Compound & Symmetry & Case & Functional & Remark & γ$_{surf}$ [J/m^2] \\
\hline
AgPt$_{5}$Ca$_{6}$ & Cmmm, no. 65 & (010) surface plane, 7.3 Å thin film & r²SCAN & - & 0.89 \\
IrRuMgGe & F$\bar{4}$3m, no. 216 & (110) surface plane, 4.3 Å thin film & MS1 & doubtful: it includes the strain energy of another functional's geometry & 1.79 \\
RuB & P6$_{3}$/mmc, no. 194 & (10$\bar{1}$0) surface plane, 7.4 Å thin film & r2SCAN+SOC & doubtful: it includes the strain energy of another functional's geometry & 2.25 \\
ThCr2Si2-type BaRu2As2 & I4/mmm & (101) surface, 3.9 Å film & MACE-MPA-0 (machine-learned potential) & - & 1.07 \\
AlRu$_{3}$Ti$_{2}$ & P4/mmm, no. 123 & (101) surface plane, 8.6 Å thin film & LDA (VWN) & doubtful: it includes the strain energy of another functional's geometry & 3.21 \\
GaAuAg$_{2}$F$_{6}$ & C2/m, no. 12 & (010) surface plane, 4.3 Å thin film & WC & doubtful: it includes the strain energy of another functional's geometry & 0.36 \\
AgFeY$_{3}$ & P2$_{1}$/m, no. 11 & (010) surface plane, 7.6 Å thin film & r²SCAN & - & 1.03 \\
CaPtP & Pmc21 & (110) surface, 11.5 Å film & HSE & doubtful: it includes the strain energy of another functional's geometry & 1.38 \\
RhTi$_{2}$Si$_{2}$ & C2/m, no. 12 & (100) surface plane, 8.6 Å thin film & GGA-PBEsol & - & 2.33 \\
BaScAu & P4/nmm & (100) surface, 12.0 Å film & HSE & doubtful: it includes the strain energy of another functional's geometry & 0.67 \\
CuSrP & P$\bar{6}$m2, no. 187 & (11$\bar{2}$0) surface plane, 14.1 Å thin film & r²SCAN & - & 0.98 \\
YbGa2Al2 & I4/mmm & (100) surface, 4.1 Å film & r²SCAN & - & 1.05 \\
Cd3Zn2S2Te3 & Imm2 & (100) surface, 8.6 Å film & HISS & doubtful: it includes the strain energy of another functional's geometry & 0.29 \\
In$_{2}$Sc$_{2}$S & R$\bar{3}$m, no. 166 & (11$\bar{2}$0) surface plane, 7.0 Å thin film & PET-MAD-S 1.6 (machine-learned potential) & - & 0.93 \\
ZnPd$_{6}$Si & I4/mmm, no. 139 & (100) surface plane, 10.1 Å thin film & HSE & doubtful: it includes the strain energy of another functional's geometry & 1.27 \\
Sn$_{2}$Cu$_{2}$Pr & P4/nmm, no. 129 & (100) surface plane, 6.6 Å thin film & GGA-PBEsol & - & 1.09 \\
MnP-type RhGe & - & (001) surface plane, 12.9 Å thin film & MACE-MPA-0 (machine-learned potential) & - & 1.43 \\
RhNaRb$_{2}$Cl$_{6}$ & P$\bar{3}$m1, no. 164 & (11$\bar{2}$0) surface plane, 10.4 Å thin film & MS2 & doubtful: it includes the strain energy of another functional's geometry & 0.17 \\
NiSbAs & Pmn21 & (010) surface, 9.8 Å film & LDA & - & 1.31 \\
WNb$_{11}$ & Immm, no. 71 & (001) surface plane, 4.9 Å thin film & HSE & doubtful: it includes the strain energy of another functional's geometry & 2.36 \\
ZnCu$_{2}$I$_{4}$ & I$\bar{4}$2m, no. 121 & (101) surface plane, 21.3 Å thin film & HSE & - & 0.07 \\
Hf2N2O & P21/m & (010) surface, 5.1 Å film & BEEF-vdW & doubtful: it includes the strain energy of another functional's geometry & 1.97 \\
AlGa$_{2}$CuSr & I$\bar{4}$m2, no. 119 & (100) surface plane, 6.3 Å thin film & HSE & doubtful: it includes the strain energy of another functional's geometry & 1.00 \\
RhTa$_{4}$ & I4/m, no. 87 & (110) surface plane, 10.1 Å thin film & MS1 & doubtful: it includes the strain energy of another functional's geometry & 3.52 \\